Computed values

LAK on r²SCAN+rVV10 geometries gives 2H-MoTe2 (P63/mmc) with As on 1.56% of the Te sites (4.1×10²⁰ cm⁻³) (bulk layered crystal, periodic array of neutral dopants, at the undoped r2SCAN+rVV10 lattice, no spin-orbit coupling) (remark: the same calculation in HSE06 missed its lab check; the sampled k-points may miss some valleys) an optical effective mass (undoped host with as many holes in jellium) of 1.15 m_e and a unscreened plasma energy (undoped host with as many holes in jellium) of 0.698 eV.
TASK on r²SCAN geometries predicts that P-doped Si3Ge (P-4m2, 1.04% of Si sites substituted, 3.8×10²⁰ cm⁻³) (ordered alloy, periodic neutral dopants, site beside 4 Si, r2SCAN lattice of the undoped material, site symmetry -42m, SOC not included) (remark: the same calculation in HSE06 missed its lab check; another form is close in energy, and other methods may prefer it; the sampled k-points may miss some valleys) has an optical effective mass (undoped host with as many electrons in jellium) of 0.431 m_e and a unscreened plasma energy (undoped host with as many electrons in jellium) of 1.10 eV.
LAK on r²SCAN geometries gives SiGe:Mg (F-43m, [Mg] = 1.5×10²¹ cm⁻³, 6.25% of the Si sublattice) (long-range-ordered alloy, regularly spaced neutral dopants, constrained to the pristine r2SCAN cell, no SO coupling) (remark: the same calculation in HSE06 missed its lab check) an optical effective mass (undoped host with as many holes in rigid bands) of 0.405 m_e and a unscreened plasma energy (undoped host with as many holes in rigid bands) of 3.16 eV.
DFT-r2SCAN gives cubic SrTiO3 (Pm-3m) with Cl/(Cl+O) = 4.17% (2.1×10²¹ cm⁻³) (periodically repeated neutral dopants, lattice constants fixed at the undoped r2SCAN values, no SOC) (remark: the same calculation in HSE06 missed its lab check; forms that distort the whole host were lower) an optical effective mass (undoped host with as many electrons in rigid bands) of 0.783 m_e and a unscreened plasma energy (undoped host with as many electrons in rigid bands) of 1.92 eV.
LAK on r²SCAN geometries gives InAlP2 (P-4m2) with 3.12% of the P sites occupied by C (6.8×10²⁰ cm⁻³) (long-range-ordered alloy, regularly spaced neutral dopants, constrained to the pristine r2SCAN cell, no SO coupling) (remark: the same calculation in HSE06 missed its lab check) an optical effective mass (undoped host with as many holes in rigid bands) of 0.700 m_e and a unscreened plasma energy (undoped host with as many holes in rigid bands) of 1.16 eV.
DFT-r2SCAN gives Mg-doped InAlP2 (P-4m2, 1.4×10²¹ cm⁻³, 12.5% of Al sites substituted) (long-range-ordered alloy, regularly spaced neutral dopants, constrained to the pristine r2SCAN cell, no SO coupling) (remark: the same calculation in HSE06 missed its lab check) an optical effective mass (undoped host with as many holes in rigid bands) of 0.694 m_e and a unscreened plasma energy (undoped host with as many holes in rigid bands) of 1.64 eV.
HSE06 on r²SCAN geometries gives AlP:Be (F-43m, [Be] = 1.5×10²¹ cm⁻³, 6.25% of the Al sublattice) (periodically repeated neutral dopants, lattice constants fixed at the undoped r2SCAN values, no SOC) (remark: this method missed its lab check) an optical effective mass (undoped host with as many holes in rigid bands) of 0.638 m_e and a unscreened plasma energy (undoped host with as many holes in rigid bands) of 1.81 eV.